## SrPrCuSe3 [Pnma]
r2SCAN+rVV10 results
n-type DOS effective mass: 0.72 m_e
effective density of states at the conduction band edge at room temperature: 1.5e+19 cm^-3
energy distance from the lowest conduction band to the next: 0.22 eV
effective mass (holes): 1.2 m_e
hole density-of-states effective mass: 1.6 m_e
effective valence band density of states (300 K): 5.3e+19 cm^-3

## HgLiPO₄ [I4̄, #82]
DFT (r2SCAN) results
n-type DOS effective mass: 0.64 m_e
effective density of states at the conduction band edge at room temperature: 1.3e+19 cm^-3
effective mass (holes): 7.4 m_e
hole density-of-states effective mass: 22 m_e
effective valence band density of states (300 K): 2.5e+21 cm^-3
VB1–VB2 splitting: 0.27 eV

## InTl₂Br₃ [R3̄c, #167]
r2SCAN+rVV10 results
n-type DOS effective mass: 0.75 m_e
effective density of states at the conduction band edge at room temperature: 1.6e+19 cm^-3
energy distance from the lowest conduction band to the next: 0.56 eV
effective mass (holes): 0.39 m_e
hole density-of-states effective mass: 0.39 m_e
effective valence band density of states (300 K): 6.1e+18 cm^-3

## CuBaH₃ [Cmc2₁, #36]
DFT (r2SCAN) results
n-type DOS effective mass: 1.8 m_e
effective density of states at the conduction band edge at room temperature: 6e+19 cm^-3
energy distance from the lowest conduction band to the next: 0.08 eV
effective mass (holes): 0.86 m_e
hole density-of-states effective mass: 1.4 m_e
effective valence band density of states (300 K): 4.2e+19 cm^-3

## Mg₂GeBr₆ [P3̄1m, #162]
r2SCAN+rVV10 results
n-type DOS effective mass: 1.2 m_e
effective density of states at the conduction band edge at room temperature: 3.1e+19 cm^-3
energy distance from the lowest conduction band to the next: 0.36 eV
effective mass (holes): 1.6 m_e
hole density-of-states effective mass: 2.0 m_e
effective valence band density of states (300 K): 7.1e+19 cm^-3

## CuSrKBr₄ [P2₁/m, #11]
r2SCAN+rVV10 results
n-type DOS effective mass: 0.35 m_e
effective density of states at the conduction band edge at room temperature: 5.1e+18 cm^-3
energy distance from the lowest conduction band to the next: 1.25 eV
effective mass (holes): 3.1 m_e
hole density-of-states effective mass: 5.6 m_e
effective valence band density of states (300 K): 3.3e+20 cm^-3

## Sc₃HoNa₄Se₈ [R3̄m, #166]
DFT (r2SCAN) results
n-type DOS effective mass: 1.6 m_e
effective density of states at the conduction band edge at room temperature: 4.9e+19 cm^-3
energy distance from the lowest conduction band to the next: 0.00 eV
effective mass (holes): 0.64 m_e
hole density-of-states effective mass: 1.4 m_e
effective valence band density of states (300 K): 4.2e+19 cm^-3

## TiMnCaSrO₆ [Pma2, #28]
r2SCAN+U results
n-type DOS effective mass: 1.2 m_e
effective density of states at the conduction band edge at room temperature: 3.4e+19 cm^-3
E(next same-spin CB) − E(lowest CB): 0.00 eV
effective mass (holes): 1.7 m_e
hole density-of-states effective mass: 3.1 m_e
effective valence band density of states (300 K): 1.4e+20 cm^-3

## Mg₃P₂O₈-III
DFT (r2SCAN) results
n-type DOS effective mass: 0.48 m_e
effective density of states at the conduction band edge at room temperature: 8.3e+18 cm^-3
energy distance from the lowest conduction band to the next: 1.98 eV
effective mass (holes): 28 m_e
hole density-of-states effective mass: 20 m_e
effective valence band density of states (300 K): 2.2e+21 cm^-3

## ZrPbO₄ [I4₁md, #109]
DFT (r2SCAN) results
n-type DOS effective mass: 0.30 m_e
effective density of states at the conduction band edge at room temperature: 4.1e+18 cm^-3
energy distance from the lowest conduction band to the next: 0.95 eV
effective mass (holes): 2.0 m_e
hole density-of-states effective mass: 1.9 m_e
effective valence band density of states (300 K): 6.7e+19 cm^-3

## In₂CaBa₂As₄ [C2/m, #12]
r2SCAN+rVV10 results
n-type DOS effective mass: 0.40 m_e
effective density of states at the conduction band edge at room temperature: 6.3e+18 cm^-3
energy distance from the lowest conduction band to the next: 0.58 eV
effective mass (holes): 0.69 m_e
hole density-of-states effective mass: 1.9 m_e
effective valence band density of states (300 K): 6.4e+19 cm^-3

## NiRb₂P₂ [Cmcm, #63]
r2SCAN+rVV10 results
n-type DOS effective mass: 2.7 m_e
effective density of states at the conduction band edge at room temperature: 1.1e+20 cm^-3
energy distance from the lowest conduction band to the next: 0.14 eV
effective mass (holes): 1.5 m_e
hole density-of-states effective mass: 5.2 m_e
effective valence band density of states (300 K): 3e+20 cm^-3

## LiCuMg2O4 [C2/c]
DFT (r2SCAN) results
n-type DOS effective mass: 1.3 m_e
effective density of states at the conduction band edge at room temperature: 3.5e+19 cm^-3
energy distance from the lowest conduction band to the next: 0.59 eV
effective mass (holes): 3.1 m_e
hole density-of-states effective mass: 7.1 m_e
effective valence band density of states (300 K): 4.7e+20 cm^-3

## LuRa₂O₃Cl [P4/nmm, #129]
DFT (r2SCAN) results
n-type DOS effective mass: 0.72 m_e
effective density of states at the conduction band edge at room temperature: 1.5e+19 cm^-3
energy distance from the lowest conduction band to the next: 0.08 eV
effective mass (holes): 1.8 m_e
hole density-of-states effective mass: 5.7 m_e
effective valence band density of states (300 K): 3.4e+20 cm^-3

## FrOCN [Ima2]
DFT (r2SCAN) results
n-type DOS effective mass: 0.48 m_e
effective density of states at the conduction band edge at room temperature: 8.3e+18 cm^-3
energy distance from the lowest conduction band to the next: 1.89 eV
effective mass (holes): 4.9 m_e
hole density-of-states effective mass: 5.9 m_e
effective valence band density of states (300 K): 3.6e+20 cm^-3

## PaNa₃O₄ [Fmmm, #69]
DFT (r2SCAN) results
n-type DOS effective mass: 18 m_e
effective density of states at the conduction band edge at room temperature: 1.9e+21 cm^-3
energy distance from the lowest conduction band to the next: 0.09 eV
effective mass (holes): 2.2 m_e
hole density-of-states effective mass: 2.4 m_e
effective valence band density of states (300 K): 9.6e+19 cm^-3